First-principles data

Formula & Space group & Case & Theory & Result \\
\hline
IrSn & P-62m & (20-21) surface & r2SCAN meta-GGA & work function Φ 4.8 eV \\
NiCuAl3 & Cmcm & - & r2SCAN meta-GGA & V/N 14 Å³/atom \\
magnesium iridium boride MgIrB$_{4}$ & No. 55 & - & r2SCAN meta-GGA & net magnetic moment μ 0.0 μ_B/atom \\
HgB$_{4}$N$_{4}$ & No. 187 & - & r2SCAN meta-GGA & minimum principal-axis plasma energy ħω_p,min 0.14 eV; ratio of the second-largest to the largest principal plasma energy 1; total solar absorptance of a smooth, flat surface 52 %; T$_{vis}$ (daylight, 10 nm thick film) 89 %; localised surface plasmon Q factor (−ε$_{1}$/ε$_{2}$) for 633 nm light 1.45; spectral reflectance at 633 nm 53 % \\
ZnNi2SeO6 & R-3 & temperature: 300 & Boltzmann equation in PET-OMat, on a structure that the potential relaxed and DFT didn't & relative coherence contribution to the lattice thermal conductivity at room temperature (BTE, machine-learned potential) 7.74 %; fraction of the scattering of heat-carrying phonons arising from four-phonon (4ph) processes at room temperature in a Boltzmann transport calculation with a machine learning interatomic potential (MLIP) 11.2 %; MFP below which phonons contribute 50% of κ$_{lat}$ at room temperature (ML potential, BTE) 10.0 nm; MLIP lattice thermal conductivity in the a direction at room temperature from the phonon BTE 5.75 W/mK; phononic thermal conductivity κ$_{ph}$ parallel to the crystallographic b axis at room temperature from the BTE with a machine learning potential (MLP) 5.75 W/mK; lattice thermal conductivity along the c axis at room temperature (BTE, MLIP) 1.87 W/mK \\
ordered SnTe$_{0.75}$Se$_{0.25}$ & No. 6 & - & r2SCAN+rVV10 & G 17 GPa; elastic modulus 42 GPa \\
MgP$_{2}$N$_{4}$ & No. 122 & - & r2SCAN meta-GGA & crystal density 3.53 g/cm³; E$_{compound}$ − E$_{competing}$ phases 197 meV atom⁻¹; cohesive energy of the solid 4.60 eV/atom \\
KAu$_{8}$Ga$_{14}$ intermetallic & No. 164 & - & r2SCAN+rVV10 & formation energy -0.2 eV/atom \\
SrFeP2O7 & P21/c & - & HSE06, on the structure from r2SCAN+U & high-frequency dielectric constant 2.72 \\
Ag4ZnAl3 & P-6m2 & - & r2SCAN, from the Fermi surface & directionally averaged Drude plasma energy 6.29 eV \\
Bi$_{2}$SnZnCs$_{4}$Te$_{2}$ & No. 115 & - & HSE06 hybrid DFT & calculated band gap 0.0 eV \\
GaSi$_{2}$AsTe$_{6}$ & No. 146 & - & r2SCAN+rVV10 & V/N 29 Å³/atom \\